compound, symmetry, theory, result
La₃GeSi, "Pmmn, #59", r²SCAN, bulk modulus B 49 GPa
La₆Ge₂BiSe₃, "C2/m, #12", r²SCAN+rVV10, ΔEf -1.7 eV per atom
Ba₄Ru₃O₁₀, "I4/mmm, #139", r²SCAN, Ba 5d partial density of states at the Fermi level per eV per Ba atom 0.026; Ru 4d partial density of states at the Fermi level per eV per Ru atom 0.73; O 2p partial density of states at the Fermi level per eV per O atom 0.091
K₃CeP₂, "Ibam, #72", r²SCAN+rVV10, total magnetic moment per atom 0.0 μB per atom